Formula & Space group & Case & Functional & Remark & Defect formation enthalpy ΔH_f [eV] \\
\hline
MgSc2In & Fm-3m & neutral V(Mg), 32-atom cell, from the pure elements & DFT-PBEsol & - & 1.0 \\
Ir5Co4 & I4/mmm & neutral N(i), 27-atom cell, from the pure elements & MACE-MPA-0 (machine-learned potential) & not the ground state & 1.0 \\
Sr5Ge2Si & I4/mcm & neutral N(i), 32-atom cell, from the pure elements & PET-OMat-S (machine-learned potential) & - & -0.9 \\
Tl2WCl4Br2 & C2/m & neutral V(Br), 36-atom cell, from the pure elements & PET-MAD-S 1.6 (machine-learned potential) & - & 2.8 \\